1. Ge2As2Te5 in No. 164, -1.5% axial strain in the [11-20] direction: rev-vdW-DF2 lattice constant a 4.142 Å, lattice constant c 16.79 Å, density 6.266 g/cm³, mean distance to the nearest neighbour 2.904 Å, shortest distance from As to its first shell of neighbours 2.845 Å, longest distance from As to its first shell of neighbours 3.025 Å; vs lab value: unstrained Ge2As2Te5 (trigonal, P-3m1): a = 4.084, c = 17.01 Å, density 6.3 g/cm³ (X-ray density)
2. WPtSe2Te2 in P2/m: rev-vdW-DF2 lattice constant a 5.874 Å, lattice constant b 3.567 Å, lattice constant c 6.945 Å, density 9.041 g/cm³, mean distance to the nearest neighbour 2.613 Å, β of the conventional cell 90.67 °